DFT results

MoSe2 on MoS2 by r2SCAN+rVV10 with HSE06 band edges -> conduction band step from MoS2 to MoSe2 0.336 eV
WSe2/HfNCl van der Waals heterostructure by r2SCAN+rVV10 with HSE06 band edges -> conduction band step from HfNCl to WSe2 0.592 eV